DFT results

1. monoclinic ZrO2 (P21/c), C on O's site next to Mg on Zr's site, charge 0, spin 1, on the O site with 3 Zr at a mean 2.09 Å, about C1 symmetry, nucleus: Zr with 6 O at 2.04 to 2.32 Å and 1 C at 2.52 Å, 2.52 Å from the atom with the most spin: r2SCAN on HSE06 geometries (remark: the isotropic part lacks core polarization; in a test radical the isotropic part was over 25% off the all-electron value) axial ⁹¹Zr hyperfine coupling b (A∥ = a + 2b) -4.82 MHz